Ga4SnO8 (space group #12), p-type carriers by HSE06 + spin-orbit coupling -> thermopower S with 1e+18 carriers/cm³ at 900 K 815 μV K⁻¹, thermopower S with 1e+19 carriers/cm³ at 900 K 617 μV K⁻¹, thermopower S with 1e+20 carriers/cm³ at 900 K 419 μV K⁻¹, thermopower S with 1e+21 carriers/cm³ at 900 K 222 μV K⁻¹